| formula | symmetry | functional | heat of formation [eV/atom] |
|---|---|---|---|
| RhCu₃ | P6̄m2, hexagonal | mBEEF | 0.05 |
| Rb₄LiH₅ | R3̄m, rhombohedral | PET-MAD-S 1.6+D3(BJ) (machine-learned potential) | -0.20 |